Simulation summary

InGaSe2 (P-6m2), Hg substituting for In, 1 in 8 | optB88-vdW (remark: doubtful: it includes the strain energy of another functional's geometry) | substitution energy: 1.24 eV
rhombohedral ordered ZnS₀.₅Se₀.₅ (R3m, rhombohedral), (112̄0) surface plane, 4.0 Å thick film | DFT-PBE | electron affinity: 3.37 eV